Calculated properties

Ba5SrLa2Fe4O15 in Cc | r²SCAN+U shifted to the HSE06 gap | direct absorption onset at α = 1 μm⁻¹: 4.07 eV | theoretical absorption onset relative to the band gap: 0.18 eV | direct absorption onset at α = 10 μm⁻¹: 4.88 eV | absorption coefficient at 589 nm from direct transitions: 0.00 per μm | ideal solar cell efficiency for a 0.5 μm thick absorber with direct absorption only: 0.0 %
CaOHCl in P6₃mc | r²SCAN shifted to the HSE06 gap | direct absorption onset at α = 1 μm⁻¹: 6.91 eV | theoretical absorption onset relative to the band gap: 0.02 eV | direct absorption onset at α = 10 μm⁻¹: 7.77 eV | absorption coefficient at 589 nm from direct transitions: 0.00 per μm | ideal solar cell efficiency for a 0.5 μm thick absorber with direct absorption only: 0.0 %
cesium rubidium protactinium bromide (CsRbPaBr₆) in P3̄1c | r²SCAN+rVV10 shifted to the HSE06 gap | direct absorption onset at α = 1 μm⁻¹: 4.71 eV | theoretical absorption onset relative to the band gap: 1.33 eV | direct absorption onset at α = 10 μm⁻¹: 4.86 eV | absorption coefficient at 589 nm from direct transitions: 0.00 per μm | ideal solar cell efficiency for a 0.5 μm thick absorber with direct absorption only: 0.0 %
Ta₂Si₂O₁₂S in Cc | r²SCAN shifted to the HSE06 gap | direct absorption onset at α = 1 μm⁻¹: 5.68 eV | theoretical absorption onset relative to the band gap: 0.10 eV | direct absorption onset at α = 10 μm⁻¹: 6.09 eV | absorption coefficient at 589 nm from direct transitions: 0.00 per μm | ideal solar cell efficiency for a 0.5 μm thick absorber with direct absorption only: 0.0 %
ScPO4·2H2O in P21/c | r²SCAN shifted to the HSE06 gap | direct absorption onset at α = 1 μm⁻¹: 7.18 eV | theoretical absorption onset relative to the band gap: 0.07 eV | direct absorption onset at α = 10 μm⁻¹: 7.29 eV | absorption coefficient at 589 nm from direct transitions: 0.00 per μm | ideal solar cell efficiency for a 0.5 μm thick absorber with direct absorption only: 0.0 %
WBiNaTeO₈ in I4̄ | r²SCAN shifted to the HSE06 gap | direct absorption onset at α = 1 μm⁻¹: 4.37 eV | theoretical absorption onset relative to the band gap: 0.00 eV | direct absorption onset at α = 10 μm⁻¹: 4.43 eV | absorption coefficient at 589 nm from direct transitions: 0.00 per μm | ideal solar cell efficiency for a 0.5 μm thick absorber with direct absorption only: 0.0 %
AuAlS2 in C2/c | r²SCAN+rVV10 shifted to the HSE06 gap | direct absorption onset at α = 1 μm⁻¹: 3.87 eV | theoretical absorption onset relative to the band gap: 0.26 eV | direct absorption onset at α = 10 μm⁻¹: 4.25 eV | absorption coefficient at 589 nm from direct transitions: 0.00 per μm | ideal solar cell efficiency for a 0.5 μm thick absorber with direct absorption only: 0.1 %
calcium cobalt oxide (CaCoO₃) in P1̄ | r²SCAN+U shifted to the HSE06 gap | direct absorption onset at α = 1 μm⁻¹: 2.95 eV | theoretical absorption onset relative to the band gap: 0.14 eV | direct absorption onset at α = 10 μm⁻¹: 3.17 eV | absorption coefficient at 589 nm from direct transitions: 0.00 per μm | ideal solar cell efficiency for a 0.5 μm thick absorber with direct absorption only: 5.2 %
uranium molybdenum oxide (UMoO₆) in P2₁/c | r²SCAN shifted to the HSE06 gap | direct absorption onset at α = 1 μm⁻¹: 4.27 eV | theoretical absorption onset relative to the band gap: 0.09 eV | direct absorption onset at α = 10 μm⁻¹: 4.36 eV | absorption coefficient at 589 nm from direct transitions: 0.00 per μm | ideal solar cell efficiency for a 0.5 μm thick absorber with direct absorption only: 0.0 %
CaCrF6 in R-3 | r²SCAN+U shifted to the HSE06 gap | direct absorption onset at α = 1 μm⁻¹: 3.35 eV | theoretical absorption onset relative to the band gap: 0.13 eV | direct absorption onset at α = 10 μm⁻¹: 5.26 eV | absorption coefficient at 589 nm from direct transitions: 0.00 per μm | ideal solar cell efficiency for a 0.5 μm thick absorber with direct absorption only: 1.0 %
C17H17N3 in P-1 | r²SCAN+rVV10 shifted to the HSE06 gap | direct absorption onset at α = 1 μm⁻¹: 4.51 eV | theoretical absorption onset relative to the band gap: 0.08 eV | direct absorption onset at α = 10 μm⁻¹: 4.62 eV | absorption coefficient at 589 nm from direct transitions: 0.00 per μm | ideal solar cell efficiency for a 0.5 μm thick absorber with direct absorption only: 0.0 %
thallium uranium neptunium oxide (Tl₂U₃NpO₁₂) in R3̄m | r²SCAN shifted to the HSE06 gap | direct absorption onset at α = 1 μm⁻¹: 2.77 eV | theoretical absorption onset relative to the band gap: 0.07 eV | direct absorption onset at α = 10 μm⁻¹: 3.57 eV | absorption coefficient at 589 nm from direct transitions: 0.00 per μm | ideal solar cell efficiency for a 0.5 μm thick absorber with direct absorption only: 6.1 %
Ta9VO25 in I-4 | r²SCAN shifted to the HSE06 gap | direct absorption onset at α = 1 μm⁻¹: 4.51 eV | theoretical absorption onset relative to the band gap: 0.44 eV | direct absorption onset at α = 10 μm⁻¹: 4.80 eV | absorption coefficient at 589 nm from direct transitions: 0.00 per μm | ideal solar cell efficiency for a 0.5 μm thick absorber with direct absorption only: 0.0 %
SrTiAs₂O₈ in P3̄ | r²SCAN shifted to the HSE06 gap | direct absorption onset at α = 1 μm⁻¹: 4.52 eV | theoretical absorption onset relative to the band gap: 0.21 eV | direct absorption onset at α = 10 μm⁻¹: 4.81 eV | absorption coefficient at 589 nm from direct transitions: 0.00 per μm | ideal solar cell efficiency for a 0.5 μm thick absorber with direct absorption only: 0.0 %
bismuth palladium fluoride (BiPd₂F₁₁) in I4/mcm | r²SCAN shifted to the HSE06 gap | direct absorption onset at α = 1 μm⁻¹: 3.08 eV | theoretical absorption onset relative to the band gap: 0.30 eV | direct absorption onset at α = 10 μm⁻¹: 3.48 eV | absorption coefficient at 589 nm from direct transitions: 0.00 per μm | ideal solar cell efficiency for a 0.5 μm thick absorber with direct absorption only: 3.4 %
C₂₂H₂₄CuN₆O₁₀ in P1̄ | r²SCAN+rVV10 shifted to the HSE06 gap | direct absorption onset at α = 1 μm⁻¹: 4.74 eV | theoretical absorption onset relative to the band gap: 0.64 eV | direct absorption onset at α = 10 μm⁻¹: 5.18 eV | absorption coefficient at 589 nm from direct transitions: 0.00 per μm | ideal solar cell efficiency for a 0.5 μm thick absorber with direct absorption only: 0.0 %